First-principles data

compound; symmetry; system; method; remark; surface energy γ [J m-2]
ordered AlAs0.5Sb0.5 (010); Pmc21, No. 26; 7.2 Å thick layer; r2SCAN meta-GGA; -; 0.60
Ta3TiC3Si (010); Cm, No. 8; 6.1 Å thick layer; r2SCAN meta-GGA; -; 2.66
scandium monoxide (11-20); R-3m, No. 166; 4.9 Å thick layer; MACE-MPA-0+D3(BJ) (machine-learned potential); -; 1.12
NaAlSe2 (100); I4/mcm, No. 140; 11.3 Å thick layer; HISS; doubtful: it includes the strain energy of another functional's geometry; 0.17